Computed values

Formula & Space group & Case & Functional & Result \\
\hline
InTa8Te & Cmcm & - & r2SCAN+rVV10 & magnetization M 0.00 Bohr magnetons per atom \\
F6GaLiPb & P-31c & - & PBE0 & volume 13.8 Å^3/atom \\
Co8Ir & I4/mmm & single copper impurity atom & r2SCAN meta-GGA & enthalpy of solution of Cu 0.26 eV; E_sol(Cu) at the solubility limit 0.26 eV; lattice volume change per dissolved copper atom -4.1 Å3; solution enthalpy difference (at saturation minus from the element) 0.00 eV \\
Ge2Lu6PtSi8 & Pmm2 & compare: mixture & RPBE against the same mixture relaxed again & RPBE reaction energy for formation from the competing phases 29 meV atom⁻¹ \\
CuGeS7Tm3 & P6_3 & - & r2SCAN meta-GGA & formation energy per atom -1.65 eV/atom \\
AgIn5O24V6 & P-1 & - & r2SCAN+U & formation energy per atom -2.06 eV/atom \\
(211) Ca4MgSn3 surface & I4/mcm & - & r2SCAN meta-GGA & E_surf 0.66 J m⁻² \\
AsGe6S26Si6 & P1 & - & r2SCANh & volume 23.4 Å^3/atom \\
Al3CuN5P & C222_1 & - & r2SCAN meta-GGA & r2SCAN electronic dielectric constant 4.95 \\
Cs2HfI4Cl2 & C2/m & - & r2SCAN+rVV10 & formation energy per atom -1.77 eV/atom \\
(100) Na7O6P surface & Pna2_1 & - & r2SCAN meta-GGA & E_surf 0.44 J m⁻² \\
GaLu4Te3 & P2/c & - & r2SCAN meta-GGA & compression modulus 62 GPa \\